DFT results

When a gallium vacancy defect neighboring boron replacing gallium in hexagonal GaN (charge -1, spin 1, about C1 symmetry, nucleus: Ga with 4 N at 1.92 to 1.95 Å, 3.98 Å from the atom with the most spin) is calculated with PBEsol on HSE06 geometries (remark: the sign means little, as η is near 1), the ⁶⁹Ga quadrupole coupling constant is -9.83 MHz.